{"formula": "clean Ta-terminated θ-TaN(0001)", "case": "ordered monolayer of the phosphonic acid C4H11O3P (R-PO(OH)2 → RPO3H* + ½ H2, R = butyl), 3.84 molecules per nm², 2 per cell", "xc": "r2SCAN+rVV10 on rev-vdW-DF2 geometries", "remark": "this kind of calculation missed its lab check; such changes were mostly too negative; a head's P has sunk onto the metal, so it's no plain phosphonate; a proton has passed between the heads, so the equation gives their average form", "coating-induced work function change [eV]": -2.25}